Formula  Space group  Case  Theory  Remark  Result
AlB2-type magnesium diboride  -  r2SCAN-relaxed structure  PBEsol + Boltzmann transport with a constant mean free path  not checked against measurements  [ρ(B) − ρ(0)]/ρ(0) (orbital, B ⊥ J, mean of three axes, Bλ = 100 T nm) 0.22 %; [ρ(B) − ρ(0)]/ρ(0) (orbital, B ⊥ J, mean of three axes, Bλ = 1000 T nm) 13 %; longitudinal orbital MR ratio [ρ(B) − ρ(0)]/ρ(0) at Bℓ = 100 T nm, three-axis mean 0.062 %; longitudinal orbital MR ratio [ρ(B) − ρ(0)]/ρ(0) at Bℓ = 1000 T nm, three-axis mean 3.7 %
the aqueous cleavage of the Si-O bond of Si(OSiH3)(CH3)2-OSiH3 (a cluster model of a low-k organosilicate) by water (helped by H3PO4)  -  3 further explicit waters, etchant at 1 mol/L, an alternative to the lowest path found, associative path  PBE0-D3(BJ)/SMD//B3LYP-D4  this method missed its lab check  effective activation Gibbs energy at 25 °C (maximum rise above the lowest preceding minimum, reactants included) 112.2 kJ/mol
titanium disilicide  Fddd  migration of the bromine interstitial, along [001], the direction of fastest diffusion (a ≤ b ≤ c), at the energy minimum Br displaces one Si atom and sits on its lattice site  r2SCAN+rVV10 + harmonic transition-state theory on rescaled r2SCAN geometries and vibrations  not checked against measurements; the small cell strains the saddle, raising its energy; most of the impurity would be trapped at vacancies, so a measured diffusivity would be lower  log₁₀[D(100 °C)/(m² s⁻¹)] -39.1; log₁₀[D(400 °C)/(m² s⁻¹)] -24.6; log₁₀[D(800 °C)/(m² s⁻¹)] -17.9; diffusion E_a (local Arrhenius slope, 400 °C) 2.40 eV; log₁₀[D₀/(m² s⁻¹)] at 400 °C -6.7
polar orthorhombic (Pca21) Hf0.5Zr0.5O2 with Sn on 6.25% of the cation sites  -  stress-free, one quasi-random Hf15Zr15Sn2O64 cell, uniform polarization reversal with oxygen crossing the cation planes, through Pbcm  r2SCAN+rVV10  this method missed its lab check; real films switch at far lower fields  intrinsic coercive field from max. dE/dP along the path, forward switching 15.1 MV/cm; E_c,int from the path's maximum slope, backward direction 15.1 MV/cm
gas-phase dissociation GaMe2Ph⁺ → GaMePh⁺ + CH3  -  -  ωB97M-V//ωB97X-D3(BJ)  not checked against measurements  energy of dissociation at 0 K 0.59 eV
gas-phase dissociative ionization e⁻ + IrCp(CO)(SMe2) → IrCp(CO)⁺ + Me2S + 2 e⁻  -  -  r2SCAN-D4//ωB97X-D3(BJ)  not checked against measurements  thermodynamic threshold (T = 0 K) 9.23 eV
pristine Cu(111)  -  bis(ethylcyclopentadienyl)ruthenium adsorbed on a full inhibitor layer of 1-octanethiol (bound by OctSH → C8H17S* + ½ H2; 6.1 per nm²), in-plane cell area 1.48 nm²  transition-state theory on optB88-vdW//r2SCAN+rVV10  not checked against measurements; with estimated vibrations  log10 of the rate constant for non-dissociative desorption in s⁻¹ at 150 °C 11.7; log10 of the rate constant for non-dissociative desorption in s⁻¹ at 250 °C 13.0
a single As adatom on bare InAs(110)  -  -  HSE06//r2SCAN+rVV10  the same calculation in r2SCAN+rVV10 missed its lab check on barriers  hopping diffusion barrier E_hop along the next-easiest direction after the easiest 1.051 eV
p-OSG (SiCOH) with 2 CH3 per 3 Si (cell composition Si27C18O45H54)  -  one Ne atom, lowest-energy site in one cell, centered 2.46 Å from the nearest atom of the pristine glass, shortest contact Ne–H 2.54 Å  PBE0-D3(BJ) on r2SCAN+rVV10 geometries  not checked against measurements; the glass is a bond-switching model  binding energy of the dissolved species in the host (free gas as zero, negative if bound) -0.07 eV
surface reaction SiH3CH3(a) → CH3(a) + SiH3(a) over Si-terminated IrSi(011) (axes b < a < c)  -  -  RPBE//rev-vdW-DF2  not checked against measurements  energy of reaction with all species adsorbed separately -1.30 eV
dissociative (e,2e) ionization of gas-phase Si(NH3) to Si⁺ and neutral NH3  -  -  CCSD(T)//ωB97X-D3(BJ)  not checked against measurements  thermodynamic threshold (T = 0 K) 9.03 eV
aqueous cleavage of the Si-O bond of Si(CH3)3-OSi(OH)3 (a cluster model of a silylated oxide or low-k film) by H2SO4  -  3 additional explicit water molecules, 1 M preassociated etchant, direct pathway without adduct formation  PBE0-D3(BJ)/SMD//B3LYP-D4  this method missed its lab check  ΔG(separated reactants → reactant complex) at 25 °C 12.1 kJ/mol; free energy of activation (ΔG‡) measured from the separate reactants for replacing one Si-O bond by a new Si-O bond with 2 hydrogen transfers at 25 °C 105.6 kJ/mol; Gibbs free energy of the product complex relative to the separated reactants at 25 °C 20.1 kJ/mol
reaction Rh(CH2CHCHCH2)(Cp)* + O* → Rh(Cp)* + CH2CHCHCH2O* on Rh(211)  -  -  harmonic transition-state theory on r2SCAN+rVV10//rev-vdW-DF2  the same calculation in rev-vdW-DF2 missed its lab check on barriers; the path may rise further; a much lower path may exist; only an estimate, as no saddle converged; the slab's lower magnetic state isn't used  log₁₀(k_1/s⁻¹), forward step, per site with θ = 1 for each adsorbed reactant, T = 200 °C -8.2; log₁₀(k_1/s⁻¹), forward step, per site with θ = 1 for each adsorbed reactant, T = 300 °C -4.5; log₁₀(k_1/s⁻¹), forward step, per site with θ = 1 for each adsorbed reactant, T = 400 °C -2.0; log10 of the site-normalized backward rate constant in s⁻¹ at unit coverages, 300 °C -8.8
oxygen vacancy (V_O) close to the interface between amorphous Al2O3 and amorphous InGaZnO4  -  z = 2.4 Å into amorphous InGaZnO4, with z = 0 at interface 1  HSE  one site in one model; one charge is only metastable; the glass itself may hold the carrier; a nearby site is lower; a lower state of another sort isn't counted; a lower structure may be missing; this method missed its lab check  +2/+1 CTL referenced to the VBM of amorphous InGaZnO4 2.96 eV; +2/0 CTL referenced to the VBM of amorphous InGaZnO4 2.66 eV
rhenium-doped 2H-MoS2 (P63/mmc) at a doping concentration of 2.3×10²¹ cm⁻³ (12.5% of Mo sites)  -  neutral dopants periodically arranged in the layered bulk, cell fixed to the undoped r2SCAN+rVV10 one, spin-orbit interaction omitted  HSE06 on r2SCAN+rVV10 geometries  not checked against measurements  M_rms·V_cell for dopant scattering of electrons (q = 1.14 Å⁻¹, states 0.02 eV from E_c) 24 eV Å³
Ti5Si4  P41212  -  optB88-vdW//rev-vdW-DF2  -  harmonic formation enthalpy at 298 K -0.730 eV per atom